First-principles data

Task: estimate the DFT-PBEsol result for Fe4Pt (I4/m).
Answer: DOS within ~0.4 eV of EF 0.836 states/eV per atom, spin polarisation of the electronic states near the Fermi level -22.56 % and maximum atom-resolved spin moment 2.663 μB

Task: estimate the HSE12s result for a neutral H interstitial in NbWMo2Se8 (Cm) (24-atom cell).
Answer: DOS within ~0.4 eV of EF 0.254 states/eV per atom

Task: estimate the PBEsol+D3(BJ)-ATM result for LaNpAu4Ge4 (Cmmm, no. 65).
Answer: DOS within ~0.4 eV of EF 1.664 states/eV per atom and highest zone-center phonon frequency of the computed cell 303.9 1/cm

Task: estimate the DFT-r2SCAN result for a neutral vacancy on the Ag sublattice (V_Ag) in CaAg2Zn2 (I4/mmm, no. 139) (supercell of 25 atoms).
Answer: DOS within ~0.4 eV of EF 0.430 states/eV per atom

Q: What does SOGGA give for a neutral vacancy on the Sc sublattice (V_Sc) (site 1 of 2) in Sc3ZrGa12 (P4/mmm, no. 123) (supercell of 32 atoms)?
A: The DOS within ~0.4 eV of EF is 0.400 states/eV per atom.

Task: estimate the HISS result for UIrSi3 (I4mm, no. 107).
Answer: DOS within ~0.4 eV of EF 0.260 states/eV per atom, spin polarisation of the electronic states near the Fermi level 16.73 % and maximum atom-resolved spin moment 2.511 μB

Task: estimate the DFT-HSE06 result for Sc substituting for In in PdIn (Pm-3m) (1 in 16).
Answer: DOS within ~0.4 eV of EF 0.299 states/eV per atom

Q: What does mBEEF give for RuSn2 (I4/mcm, no. 140)?
A: The DOS within ~0.4 eV of EF is 0.629 states/eV per atom.

Task: estimate the DFT-r2SCAN result for neutral interstitial N (N_i) in Ta4Rh3 (P6/mmm, no. 191) (supercell of 28 atoms) (remark: doubtful: the average over energy may be far from the value at the Fermi level itself, and can even change the other way).
Answer: DOS within ~0.4 eV of EF 0.619 states/eV per atom

Task: estimate the DFT-PBEsol result for Mn10Ge3Si3 (P-62m).
Answer: DOS within ~0.4 eV of EF 0.930 states/eV per atom, spin polarisation of the electronic states near the Fermi level 2.23 % and maximum atom-resolved spin moment 2.759 μB

Task: estimate the EV93 result for neutral interstitial He (He_i) in Ca2CoNiN2 (Pmmm, no. 47) (supercell of 24 atoms) (remark: doubtful: the cells may be in different spin or electronic states, so their differences needn't come from the stated change).
Answer: DOS within ~0.4 eV of EF 0.567 states/eV per atom

Task: estimate the r²SCAN+SOC result for Ti replacing Zr (Ti_Zr) in MgZr2As2 (P4/mbm, no. 127) (sublattice concentration 1/12).
Answer: DOS within ~0.4 eV of EF 0.466 states/eV per atom